DFT results

Q: What does RPBE give for 3-atom Pd nucleus on an Ir(111) substrate (lowest form found, unreacted with the surface) (remark: the same calculation in r2SCAN+rVV10 missed its lab check; this method wrongly makes the bulk metal magnetic)?
A: The ΔE per atom relative to bulk metal is 0.05 eV.

Task: estimate the r²SCAN+rVV10 result for a 3-atom Al cluster on the β-Si₃N₄(101̄0) surface terminated by 4.5 NH₂ and 4.5 NH per nm² (lowest form found, unreacted with the surface) (remark: this method missed its lab check; the flat form isn't level).
Answer: ΔE per atom relative to bulk metal 1.48 eV and mean adsorption energy per atom relative to free atoms (positive = exothermic) 2.26 eV